First-principles data

Within r²SCAN, Cu impurity in CoSi2 (cobalt disilicide) (Fm-3m) (rich limits from the elemental reference phases or the onset of spontaneous vacancy formation, neglecting secondary compound phases) (remark: this method missed its lab check; this route is in doubt) is found to have an equilibrium activation energy for diffusion by the Co vacancy mechanism, relative to its most stable site (Co-rich limit) of 5.26 eV, a Q (V_Si mechanism, equilibrium, Co-rich, from the most stable site) of 3.49 eV, a Q (V_Co mechanism, equilibrium, Si-rich, from the most stable site) of 3.56 eV and an equilibrium activation energy for diffusion by the Si vacancy mechanism, relative to its most stable site (Si-rich limit) of 5.48 eV.